DFT results

InGaZnO4 (amorphous, quench rate = 270 K/ps), metal with a share of the trapped electrons at interstitial H (charge -1; with two electrons trapped on metals); HSE06 ΔSCF on r²SCAN geometries (remark: not checked against measurements; a learned potential made the glass; some sites may ionize in a larger cell; some sites aren't minima in HSE06; some sites include a lasting rearrangement of the glass; most sites are probably less stable than at charge +1); 1σ scatter in ΔE_B(In 3d) over 35 sites where the atom is In: 0.30 eV
amorphous SiO2 with a surface OH density of 4.1 nm⁻², Si atom (in Cl4Si2; bonded to 3 Cl and Si) of the adsorbed product of the step O-H* + O-Si(SiCl3)Cl2* → (O)2Si(SiCl3)Cl* + HCl (earlier: Si2Cl6 binds at O-H and loses Cl as HCl; SiCl3 = trichlorosilyl), coverage 0.69 per nm²; PBEsol ΔSCF on r²SCAN+rVV10 geometries (remark: its lab check passed, but had no case like this; one small patch, and a learned potential made the glass; the surface is metastable, as it has a lower form; the product may have lower forms); E_B(Si 2p3/2) (adsorbate-free surface E_vac = 0, calibrated to one experimental line): 108.26 eV; XPS chemical shift of Si 2p3/2 from the substrate component: -0.32 eV